Simulation summary

* N2SeTe2Y4(010) (space group C2/m), terminated by N2SeTe2Y4 over N2SeTe2Y4, from the bulk band edges: HSE06 electron affinity 3.04 eV
* GaO12P3Zr2(01-12) (space group R-3c), terminated by a half layer of GaO2 over PO2, from the bulk band edges: HSE06 electron affinity 2.39 eV
* Mg3Hg2Se5 (space group I-4m2), (001) surface, ending in half a plane of Hg over Se and Mg, from the bulk band edges: r²SCAN+rVV10 electron affinity 4.79 eV
* In7S10(11-20) (space group R32), terminated by 2 S over 2 In, from the bulk band edges: HSE06 electron affinity 4.63 eV
* halite (table salt), (110) surface plane, terminated by a half layer of NaCl over NaCl, from the bulk band edges: HSE06 electron affinity 1.04 eV; vs experimental value: NaCl (rock salt, Fm-3m): electron affinity = 0.5 eV (single crystal, from lowering of Na work function at Na colloids in NaCl, photoconductivity versus photoemission threshold)
* CsCu5Se3(101) (space group Pmma), terminated by Cu over Se, from the bulk band edges: HSE06 electron affinity 3.22 eV
* MgTe2Zn(110) (space group I-42d), terminated by Te over MgZn, from the bulk band edges: r²SCAN+rVV10 electron affinity 3.31 eV
* B2GeMnO6(0001) (space group R-3), terminated by a half layer of Mn over BO3, from the bulk band edges: r²SCAN+U electron affinity 0.77 eV
* Ca2HfS4 (space group Cmmm), (010) surface, ending in half a plane of HfS2 over S, from the bulk band edges: HSE06 electron affinity 4.03 eV
* calcite-type FeBO3 (space group R-3c), (10-11) surface, ending in half a plane of Fe over O, from the bulk band edges: r²SCAN+U electron affinity 5.40 eV
* Ba2O3Pt(001) (space group Immm), terminated by O over Ba, from the bulk band edges: r2SCAN electron affinity 1.43 eV
* Ga2Se4Te(110) (space group I4/m), terminated by a half layer of Te over Se, from the bulk band edges: r²SCAN+rVV10 electron affinity 3.65 eV
* AgInMg2S4(110) (space group I-42m), terminated by Mg2S2 over AgInS2, from the bulk band edges: r2SCAN electron affinity 4.06 eV
* CdCsLiO7P2(210) (space group Pmc21), terminated by a half layer of O over a half layer of Cs2Li4O4, a half layer of O and O, from the bulk band edges: HSE06 electron affinity 2.09 eV
* BaBiLaO6Sr(001) (space group P-1), terminated by O over BaSr, O and O, from the bulk band edges: r2SCAN electron affinity 1.82 eV
* manganese orthogermanate (Mn2GeO4) (space group Pbam), (111) surface plane, terminated by 2 O over MnO, from the bulk band edges: r²SCAN+U electron affinity 3.10 eV